Simulation summary

Crystal & Case & Functional & Remark & Result \\
\hline
O vacancy with added N near the interface of HfO2/SiO2 on Si(001) & 0.1 Å into the amorphous SiO2 from interface 1, the upper (001) face of Si against SiO2 & DFT-HSE06 & one site in one model; this method missed its lab check & (+1/0) charge transition level above the Si VBM 0.36 eV; (0/-1) charge transition level above the Si VBM 0.36 eV \\
H-decorated S_Si near the (001) Si–Si4O5N2 interface & 2.9 Å into the Si from interface 1 & TASK & one site in one model; one charge is only metastable; the same calculation in HSE06 missed its lab check & (0/-1) charge transition level above the Si VBM 1.28 eV \\